Nb2Pt2SeS3Te4, two-dimensional (2D) nanosheet
functional: PET-MAD-S 1.6 (machine-learned potential)
energy of mixing from NbPtSe2Te2 and NbPtS2Te2 as such sheets: 0.856 meV/atom